First-principles data

monoclinic HfO2 (P21/c), vacancy of Hf, net spin 0 μB at charge -2 and 1 μB at charge -3, in a metastable form at charge -3 / r2SCAN + one-dimensional multiphonon theory with HSE06 coupling (remark: one charge is never the lowest (negative U); one vibration describes it poorly; from an extrapolated curve; such values missed their lab check badly, and real capture can be far faster) / direct nonradiative multiphonon electron capture cross section at T = 300 K, initial charge state -2 3e-20 cm²